## Cd₄SnS₅ (I4/mmm, tetragonal)
MS0 results
electronic density of states near the Fermi level (within about 0.2 eV): 0.086 states/eV per atom

## Nb₂ZnC (P6₃/mmc, hexagonal)
r2SCAN results
electronic density of states near the Fermi level (within about 0.2 eV): 0.336 states/eV per atom